Simulation summary

We ran v2-sregTM on the (110) surface of RuPt5 (P4/mmm) (7.7 Å film) and found that its density of states within about 0.2 eV of the Fermi level is 1.373 states/eV per atom.

We ran WC on the (100) facet of CuNb₂Si₂ (Immm) (thickness t = 7.3 Å) and found that its density of states within about 0.2 eV of the Fermi level is 0.765 states/eV per atom.

We ran HSE06 on Ag₂Au₂BiSn (I4mm) and found that its density of states within about 0.2 eV of the Fermi level is 0.289 states/eV per atom.

We ran PBEsol+SOC on the (110) facet of Fe₄GaTi₃ (P4/mmm) (thickness t = 4.1 Å) (remark: doubtful) and found that its density of states within about 0.2 eV of the Fermi level is 1.182 states/eV per atom, its largest spin moment on one atom is 1.561 μB and its largest orbital moment on one atom, in size is 0.053 μB.

We ran r²SCAN+SOC on the (100) surface of Hf2Zn (I4/mmm) (9.6 Å film) and found that its density of states within about 0.2 eV of the Fermi level is 0.784 states/eV per atom.

We ran PBEsol on the (110) facet of AlRuTaV (F-43m) (thickness t = 6.6 Å) and found that its density of states within about 0.2 eV of the Fermi level is 0.864 states/eV per atom, its spin polarisation near the Fermi level is 43.81 % and its largest spin moment on one atom is 1.628 μB.

We ran r²SCAN+D3(BJ) on a sheet of HfTiSe3Te (Pm) (2 layers) and found that its density of states within about 0.2 eV of the Fermi level is 0.204 states/eV per atom.

We ran HSE06 on the (100) surface of YMnFeSi2 (I-4m2) (5.8 Å film) and found that its density of states within about 0.2 eV of the Fermi level is 0.257 states/eV per atom, its spin polarisation near the Fermi level is 37.97 % and its largest spin moment on one atom is 3.639 μB.